DFT results

compound, system, functional, IAO charge on Cu [e], mean intrinsic atomic orbital charge per benzotriazole ligand [e], average IAO charge per water ligand [e], intrinsic atomic orbital (IAO) charge of the most positive hydrogen [e], Nα − Nβ on Cu
dication [Cu(C6H5N3)2(H2O)4]²⁺ in water, "octahedral, doublet, ligand bound by 2 ring N, protonated at ring N ×2; ligand, in any protonation state: benzotriazole", ωB97M-V/SMD//B3LYP-D4 with no outer waters, 1.40, 0.16, 0.07, 0.438, 0.76